Simulation summary

Task: estimate the r²SCAN+rVV10 result for the reaction Ga(C2H5)3(g) → Ga(C2H5)2* + C2H5* (dissociative adsorption; Ga(C2H5)2 goes to the As atom and C2H5 to the Ga atom) at two bonded surface atoms (bare Ga and bare As) on clean GaAs (110) facet (surface supercell of 1.35 nm²).
Answer: length of the new Ga-As bond in the product 2.41 Å and length of the new C-Ga bond in the product 1.99 Å